At the PBE+U level, Li6VCr2F18 (P-3m1) shows a net magnetic moment μ of 0.18 μB/atom.

At the PW91 level, a sheet of Ge2WCrTe6 (+4.8% biaxial strain in its plane) shows a net magnetic moment μ of 0.25 μB/atom.

According to PBE+U, AgFeInF6 (P321) has a net magnetic moment μ of 0.44 μB/atom.

According to PBEsol, a nanosheet of VS2 (uniaxial Δa/a_0 = +1.5%, with a the shortest lattice vector) has a net magnetic moment μ of 0.27 μB/atom.

According to r2SCAN, CdNi3O4 (Pm-3m) (+1% uniaxial strain along [111]) (remark: doubtful) has a net magnetic moment μ of 0.75 μB/atom.

According to r2SCAN, AgCrS2 (R3m) ((0001) in-plane biaxial strain of +2%) has a net magnetic moment μ of 0.75 μB/atom.

At the optB88-vdW level, MnZnO2 (Pmc2_1) ((001) in-plane biaxial strain of -1%) shows a net magnetic moment μ of 1.25 μB/atom.

At the PBE+U level, GdIr3Ga7 (R-3c) shows a net magnetic moment μ of 0.66 μB/atom.

According to optB86b-vdW, Mn3GaN (P4/mmm) (using the Mn3NiN cell parameters) has a net magnetic moment μ of 0.00 μB/atom.

According to PBE, W3TaFe8 (P3m1) (remark: doubtful) has a net magnetic moment μ of 0.33 μB/atom.

According to r2SCAN, FeI2 (P-3m1) has a net magnetic moment μ of 0.00 μB/atom.

According to PBEsol, MnPt2CoB2 (Cm) has a net magnetic moment μ of 0.66 μB/atom.

According to PBE, MnTe2 (Pa-3) has a net magnetic moment μ of 1.07 μB/atom.

According to PW91, Ru4SiGe (P-6m2) has a net magnetic moment μ of 0.17 μB/atom.

At the optB88-vdW level, Ru2CoSn (P4/mmm) shows a net magnetic moment μ of 0.64 μB/atom.

At the WC level, Sr2ZrVO6 (P4/mmm) ((001) in-plane biaxial strain of +4.5%) shows a net magnetic moment μ of 0.10 μB/atom.

At the PBE level, a sheet of VPBr (+1% biaxial strain in its plane) (remark: doubtful) shows a net magnetic moment μ of 0.11 μB/atom.

According to PBE, Co2IrNiAs2 (P-62m) ((0001) in-plane biaxial strain of -1%) has a net magnetic moment μ of 0.16 μB/atom.

According to PW91, CoPt (Pm-3m) has a net magnetic moment μ of 1.15 μB/atom. In experiments on CoPt (tetragonal, P4/mmm), the saturation moment per atom is 1.18 μB (low temperature).

According to PBEsol, L12 Fe3Ni has a net magnetic moment μ of 1.47 μB/atom.

According to PBEsol, CrO (P4_2/mmc) ((001) in-plane biaxial strain of +1.6%) has a net magnetic moment μ of 0.00 μB/atom.

According to PBE, ZrTiCrN3 (P3m1) (using the ZrTiMoN3 cell parameters) has a net magnetic moment μ of 0.38 μB/atom.

According to PBEsol+U, CrF3 (R-3c) (spins ferromagnetic) has a net magnetic moment μ of 0.75 μB/atom.

According to r2SCAN, Nb2TiVO8 (Cmm2) has a net magnetic moment μ of 0.25 μB/atom.